DFT results

With harmonic transition-state theory on r²SCAN+rVV10//rev-vdW-DF2, we obtain for the reaction Ti(N(CH3)2)2Cl2* → Ti(CH3NCH2)(N(CH3)2)Cl2* + H* on Al-terminated Al3Ti(110) precovered with 17.1 Al per nm² (1.4 nm² of surface per periodic cell) (remark: the same calculation in rev-vdW-DF2 missed its lab check on clean surfaces' barriers; may be too fast, as any rise to the separated fragments isn't counted) a lg(k_fwd/s⁻¹) at 200 °C of 1.9, a lg(k_fwd/s⁻¹) at 300 °C of 3.8, a lg(k_fwd/s⁻¹) at 400 °C of 5.1 and a common logarithm of the reaction probability per molecule striking the surface from the gas at 300 °C of -8.2.
Calculations on the reaction SiH4* → SiH3* + H* on Si-terminated PtSi(011) (axes b < a < c) precovered with 3.8 CH3 per nm² (1.58 nm² of surface per periodic cell) with harmonic transition-state theory on optB88-vdW//rev-vdW-DF2 (remark: the same calculation in rev-vdW-DF2 missed its lab check on clean surfaces' barriers) yield a lg(k_fwd/s⁻¹) at 200 °C of 4.4, a lg(k_fwd/s⁻¹) at 300 °C of 5.6, a lg(k_fwd/s⁻¹) at 400 °C of 6.5, a log10 k_b (s⁻¹ per site, unit coverages) at 300 °C of -3.1 and a log10 of the reactive sticking probability at 300 °C, assuming no blocking by the layer of -5.4.
With harmonic transition-state theory on r²SCAN+rVV10//rev-vdW-DF2, we obtain for the reaction Al(CH3)2Cl* → Al(CH3)2* + Cl* on Al-terminated RuAl(100) precovered with 13.0 F per nm² (1.07 nm² cell) (remark: the same calculation in rev-vdW-DF2 missed its lab check on clean surfaces' barriers; the surface itself rearranges; the layer rearranges into a higher form than its reference, and a lower one may exist; an adsorbed state may be short-lived; may be too fast, as any rise to the separated fragments isn't counted) a lg(k_fwd/s⁻¹) at 200 °C of 7.3, a lg(k_fwd/s⁻¹) at 300 °C of 8.2 and a lg(k_fwd/s⁻¹) at 400 °C of 8.8.
Calculations on Al(C2H5)3* → Al(C2H5)2* + C2H5* on Al3Ta(110) with Al termination and a N(CH3)2 precoverage of 2.9 per nm² (1.4 nm² of surface per periodic cell) with harmonic transition-state theory on optB88-vdW//rev-vdW-DF2 (remark: the same calculation in rev-vdW-DF2 missed its lab check on clean surfaces' barriers; it may split as it lands; the layer rearranges into a higher form than its reference, and a lower one may exist; may be too fast, as any rise to the separated fragments isn't counted) yield a lg(k_fwd/s⁻¹) at 200 °C of 7.6, a lg(k_fwd/s⁻¹) at 300 °C of 8.0 and a lg(k_fwd/s⁻¹) at 400 °C of 8.4.